{"formula": "amorphous InGaZnO4 (cooled at 3 K/ps)", "case": "O atom (bonded to 1 Ga and 2 Zn; 1.74 Å from the defect) at interstitial H (charge +1; as a hydroxyl; nearest metals In at 2.5 Å, In at 2.7 Å, In at 2.7 Å, Zn at 2.7 Å and Ga at 2.7 Å)", "xc": "r²SCAN", "remark": "not checked against measurements; a learned potential made the glass; without the cell's charged background, about 0.2 eV higher per unit of positive charge; with the core hole its sign may differ", "O 1s binding energy shift in the initial-state approximation, relative to the O mean in the pristine film [eV]": 0.53, "initial-state oxygen 1s core-electron binding energy minus that of the same atom without the defect [eV]": 0.45}
{"formula": "bare MgO(100)", "case": "Si atom (bonded to N and 3 C) of intact adsorbed SiMe3(NMe2), coverage 0.71 per nm²", "xc": "r2SCAN on r2SCAN+rVV10 geometries", "ground-state Bader charge of Si [e]": 2.86, "Bader charge of Si with the core hole (hole charge included) [e]": 2.06, "increase in the adsorbate's Bader electron population with the core hole (an overestimate of the charge transfer)": 0.10}
{"formula": "amorphous oxide of In and Zn in the atomic ratio 2:1", "case": "In atom (bonded to 5 O; 3.27 Å from the defect) at interstitial H (charge +1; as a hydroxyl; nearest metals In at 2.4 Å, In at 2.7 Å, In at 2.8 Å, In at 2.9 Å and In at 3.3 Å)", "xc": "LAK on r2SCAN geometries", "remark": "such values missed their lab check, which had only other elements; a learned potential made the glass", "¹¹⁵In nuclear quadrupole coupling constant (C_Q) [MHz]": -95}
{"formula": "atomic O adsorbed on fluorinated wurtzite ZnO(0001), with 5.6 bridging F per nm²", "case": "θ = 0.92 nm⁻²", "xc": "rev-vdW-DF2//r2SCAN+rVV10", "remark": "not checked against measurements; the slab has an unscreened polarization field; a bond of the surface opens", "energy of adsorption, negative when adsorption is favorable [eV]": -2.27, "adsorption energy per half O2 molecule consumed, free O2 as reference [eV]": 0.82}
{"formula": "amorphous In-Ga-Zn oxide (In:Ga:Zn = 1:3:2)", "case": "O atom (bonded to 2 Ga and 1 Zn; 3.53 Å from the defect) at interstitial H (charge +1; as a hydroxyl; nearest metals Ga at 2.4 Å, Zn at 2.5 Å, Ga at 2.9 Å, In at 3.0 Å and In at 3.0 Å)", "xc": "r²SCAN", "remark": "not checked against measurements; a learned potential made the glass; without the cell's charged background, about 0.2 eV higher per unit of positive charge; with the core hole its sign may differ", "O 1s binding energy shift in the initial-state approximation, relative to the O mean in the pristine film [eV]": -0.19, "initial-state oxygen 1s core-electron binding energy minus that of the same atom without the defect [eV]": 0.11}
{"formula": "second transition state in the aqueous cleavage of the Ge-O bond of Ge(OH)3-OSi(OH)3 (a cluster model of SiGe's oxide) by HF2⁻", "case": "3 further explicit waters, etchant at 1 mol/L, associative path; at this point: Ge-O breaks and H transfer", "xc": "B3LYP-D4/C-PCM", "internuclear distance of the scissile Ge–O bond to the leaving group [Å]": 2.119, "magnitude of the imaginary frequency ν‡ [cm^-1]": 120}
{"formula": "antipolar Pbca-HfO2 with 6.25% of the host cations replaced by cerium", "case": "ε_xx = ε_yy = +3% referred to the polar phase's (111) plane, this phase's own lowest-energy orientation, one SQS realization, Hf30Ce2O64", "xc": "r2SCAN+rVV10", "remark": "not checked against measurements", "smallest pseudocubic lattice constant [Å]": 5.102, "intermediate pseudocubic lattice constant [Å]": 5.129, "longest cell edge in the pseudocubic setting [Å]": 5.301}
{"formula": "interstitial N atom at the Ru(0001)/CoSi2(111) coincidence interface with Si termination on the CoSi2 side", "case": "one impurity atom per 0.86 nm², near-coincidence match of 7:13 surface cells, in-plane rotation 5.2°, misfit accommodated by straining the ruthenium 2% and 2%", "xc": "r²SCAN", "remark": "this method missed its lab check; an idealized interface, with no sites tried inside the Ru; the conductor would break within itself first", "ΔW_sep per solute atom (Rice-Wang), solute on the Ru fracture surface, negative for embrittlement [eV]": -2.08, "change in the Griffith work of interfacial separation due to the solute (solute on the Ru fracture surface) [J m⁻²]": -0.39}